DFT results

Formula & Case & Functional & Remark & Result \\
\hline
gaseous O2CH & name: the neutral radical of the formato ligand & ωB97M-V//ωB97X-D3(BJ) & spin-contaminated & change in the cation's energy on relaxing from the neutral's geometry (the cation is rearranged) -4.56 eV \\
gaseous AlOCl2 & name: dichlorooxoaluminium & ωB97M-V//ωB97X-D3(BJ) & - & change in the cation's energy on relaxing from the neutral's geometry (the cation is rearranged) -1.85 eV; change in the anion's energy on relaxing from the neutral's geometry -0.52 eV \\
gaseous VOF2 & name: difluorooxovanadium & ωB97M-V//ωB97X-D3(BJ) & - & change in the cation's energy on relaxing from the neutral's geometry -0.47 eV; change in the anion's energy on relaxing from the neutral's geometry -0.46 eV \\
gaseous IrCp(thf) & name: (cyclopentadienyl)(tetrahydrofuran)iridium & ωB97M-V//ωB97X-D3(BJ) & a ground state's spin is unsure & change in the cation's energy on relaxing from the neutral's geometry -0.31 eV \\
gaseous Rh(CO)2 & name: dicarbonylrhodium & ωB97M-V//ωB97X-D3(BJ) & a ground state's spin is unsure; spin-contaminated & change in the cation's energy on relaxing from the neutral's geometry -0.39 eV \\
gaseous SiClI2 & name: chlorodiiodosilyl radical & ωB97M-V//ωB97X-D3(BJ) & - & change in the cation's energy on relaxing from the neutral's geometry -0.99 eV; change in the anion's energy on relaxing from the neutral's geometry -0.95 eV \\
gaseous BFBr & name: bromofluoroboron & ωB97M-V//ωB97X-D3(BJ) & - & change in the cation's energy on relaxing from the neutral's geometry -1.56 eV; change in the anion's energy on relaxing from the neutral's geometry -0.76 eV \\
gaseous RuOF & name: fluorooxoruthenium & ωB97M-V//ωB97X-D3(BJ) & a ground state's spin is unsure & change in the cation's energy on relaxing from the neutral's geometry -0.15 eV; change in the anion's energy on relaxing from the neutral's geometry -0.08 eV \\
gaseous CH2FCHF & name: 1,2-difluoroethyl radical & ωB97M-V//ωB97X-D3(BJ) & - & change in the cation's energy on relaxing from the neutral's geometry -1.02 eV; change in the anion's energy on relaxing from the neutral's geometry (the anion is in loosely held pieces) -1.73 eV \\
gaseous Cr(OH) & name: hydroxochromium & ωB97M-V//ωB97X-D3(BJ) & - & change in the cation's energy on relaxing from the neutral's geometry -0.11 eV; change in the anion's energy on relaxing from the neutral's geometry -0.03 eV \\
gaseous SiMe2(SiMe3) & name: dimethyl(trimethylsilyl)silicon & ωB97M-V//ωB97X-D3(BJ) & - & change in the cation's energy on relaxing from the neutral's geometry -0.80 eV; change in the anion's energy on relaxing from the neutral's geometry -0.60 eV \\
gaseous SiEt3Cl & name: chlorotriethylsilane & ωB97M-V//ωB97X-D3(BJ) & - & change in the cation's energy on relaxing from the neutral's geometry -0.78 eV \\
gaseous Zr(OMe)3(SMe) & name: (methanethiolato)trimethoxozirconium & ωB97M-V//ωB97X-D3(BJ) & - & change in the cation's energy on relaxing from the neutral's geometry -0.50 eV \\
gaseous ZnEt(NCO) & name: ethyl(isocyanato)zinc & ωB97M-V//ωB97X-D3(BJ) & - & change in the cation's energy on relaxing from the neutral's geometry -0.75 eV \\
gaseous TiH2 & name: titanium dihydride & ωB97M-V//ωB97X-D3(BJ) & - & change in the cation's energy on relaxing from the neutral's geometry (the cation is rearranged) -0.93 eV \\
gaseous nPr & name: propyl radical & ωB97M-V//ωB97X-D3(BJ) & - & change in the cation's energy on relaxing from the neutral's geometry (the cation is rearranged) -1.16 eV \\